Q: What does r2SCAN give for As$_{2}$CaO$_{6}$ (P$\bar{3}$1m)?
A: The formation enthalpy is -1.93 eV/atom.

Task: estimate the r2SCAN+rVV10 result for a neutral missing Te atom ($\mathrm{V_{Te}}$) in Bi$_{2}$SbTe (R$\bar{3}$m) (Te-rich chemical potentials).
Answer: E$_{form}$ 0.30 eV